Calculated properties

Task: estimate the PBEsol result for F3LiMg (P21/c, #14).
Answer: net magnetic moment 0.00 μB per atom

Task: estimate the r2SCAN result for BeGeO4Zn (Pnma, #62) (temperature: 300).
Answer: mean lattice thermal conductivity with one isotope of each element at 300 K by the Boltzmann equation in r2SCAN 7.43 W/(m K), share of the heat-carrying phonons' scattering that is by four-phonon collisions at 300 K by the Boltzmann equation in r2SCAN 9 % and free path beyond which half of the heat is carried at 300 K by the Boltzmann equation in r2SCAN 32.5 nm

Q: What does r2SCAN give for OsSi3Sr (I4mm, #107)?
A: The density is 6.53 g/cm³, the energy above competing phases is 122 meV/atom, the cohesive energy is 5.17 eV/atom and the states at Fermi level is 0.38 per eV per atom.

Q: What does r2SCAN give for BBeW2 (Amm2, #38) (wavelength: 633, thickness: 10)?
A: The least plasma energy over polarisations is 5.34 eV, the reflectance at 633 nm is 50 %, the plasmonic quality −ε1/ε2 at 633 nm is 0.05, the lightness L* is 74, the redness a* is 2 and the yellowness b* is -1.